compound; system; method; remark; result
hydrogenated amorphous silicon carbonitride (SiCN:H) with 39% H (modelled as Si36N22C28H54); reaction Si-N + CH3OH → Si-OCH3 + H-N of one molecule with one Si-N bond, at one 1.77 Å bond picked as typical, with the attacked Si bonded to 1 N and 3 C, and the leaving N to 3 Si at angles of 113° and 119° to the bond; r²SCAN+rVV10; the glass is a bond-switching model; "ZPVE contribution to the reactant-complex energy (w.r.t. the infinitely separated molecule and glass) 0.05 eV; zero-point correction to ETS, with the free gas and the empty glass as reference -0.08 eV; ΔZPE of reaction (vs. free molecule + bare glass) 0.06 eV"
a-SiN:H with 20 at.% H (Si44N62H26 model); reaction Si-H + NH3 → Si-NH2 + H2 of one molecule with one Si-H bond, one representative site, reacting bond 1.48 Å, attacked Si coordinated by H (1.48 Å) and 3 N (1.73, 1.74, 1.81 Å), leaving H by 1 Si; r²SCAN+rVV10; "the glass is a bond-switching model; includes a lasting rearrangement of the glass"; "ZPVE contribution to the reactant-complex energy (w.r.t. the infinitely separated molecule and glass) 0.11 eV; zero-point correction to ETS, with the free gas and the empty glass as reference -0.01 eV; ΔZPE of reaction (free gas + empty glass → reacted glass + gas-phase by-product) -0.17 eV"
amorphous SiBCN (hydrogen content 8 at.%, cell composition Si28B24N54C8H10); reaction Si-C + NH3 → Si-NH2 + H-C of one molecule with one Si-C bond, at one 1.88 Å bond picked as typical, with the attacked Si bonded to 3 N and 1 C, and the leaving C to 1 B and 3 Si at angles of 77°, 99° and 115° to the bond; r²SCAN+rVV10; "the glass is a bond-switching model; other bonds change too; this glass's gap and easiest reactions may be those of defects; counted from a lower form of the glass"; ZPVE contribution to the reactant-complex energy (w.r.t. the infinitely separated molecule and glass) 0.17 eV
hydrogenated a-SiC containing 42 atom % H (Si40C44H60 supercell); reaction Si-CH3 + HF → Si-F + CH4 of one molecule with one Si-CH3 bond, at one 1.88 Å bond picked for a low transition state, with the attacked Si bonded to 2 C and 2 Si, and the leaving C to 3 H and 1 Si at angles of 108°, 109° and 114° to the bond; r²SCAN+rVV10; the glass is a bond-switching model; "ZPVE contribution to the reactant-complex energy (w.r.t. the infinitely separated molecule and glass) 0.05 eV; zero-point correction to ETS, with the free gas and the empty glass as reference -0.04 eV; ΔZPE of reaction (free gas + empty glass → reacted glass + gas-phase by-product) 0.02 eV"
ordinary-density a-SiO2 constructed with a bond-switching algorithm; reaction Si-O + NH3 → Si-NH2 + H-O of one molecule with one Si-O bond, one typical bond, r = 1.62 Å, θ(Si–O–Si) = 157°, nearest neighbors of attacked Si: 4 O, of leaving O: 2 Si; r²SCAN+rVV10; the glass is a bond-switching model; "ZPVE contribution to the reactant-complex energy (w.r.t. the infinitely separated molecule and glass) 0.11 eV; zero-point correction to ETS, with the free gas and the empty glass as reference 0.06 eV; ΔZPE of reaction (vs. free molecule + bare glass) 0.09 eV"
silicon-rich amorphous SiN:H network in which H makes up 13% of the atoms (Si52N56H16 cell); reaction Si-N + H2O → Si-OH + H-N of one molecule with one Si-N bond, scission of a representative 1.71 Å bond, with 4 N around the attacked silicon and 3 Si around the leaving nitrogen, whose other bonds lie 105° and 117° from it; r²SCAN+rVV10; the glass is a bond-switching model; ZPVE contribution to the reactant-complex energy (w.r.t. the infinitely separated molecule and glass) 0.07 eV
Si36F8O68 model of FSG (SiOF) containing 7 atom % F; reaction Si-O + H2O → Si-OH + H-O of one molecule with one Si-O bond, cleavage of one 1.62 Å bond selected for a low-lying TS, attacked Si coordinated to 1 F and 3 O, departing O to 2 Si, bond angle 135° at that O; r²SCAN+rVV10; the glass is a bond-switching model; "ZPVE contribution to the reactant-complex energy (w.r.t. the infinitely separated molecule and glass) 0.07 eV; zero-point correction to ETS, with the free gas and the empty glass as reference 0.00 eV; ΔZPE of reaction (vs. free molecule + bare glass) 0.09 eV"
CH2-bridged OSG (SiCOH) with CH2 at 25% of the bridging sites (modeled as Si32C16O48H32); reaction Si-O + HF → Si-F + H-O of one molecule with one Si-O bond, one typical bond, r = 1.62 Å, θ(Si–O–Si) = 144°, nearest neighbors of attacked Si: 4 O, of leaving O: 2 Si; r²SCAN+rVV10; the glass is a bond-switching model; "ZPVE contribution to the reactant-complex energy (w.r.t. the infinitely separated molecule and glass) 0.07 eV; zero-point correction to ETS, with the free gas and the empty glass as reference 0.03 eV; ΔZPE of reaction (vs. free molecule + bare glass) 0.12 eV"